Calculated properties

triclinic Y$_{2}$SbO$_{5}$ (#2) | r²SCAN+rVV10 | energy above competing phases: 72 meV/atom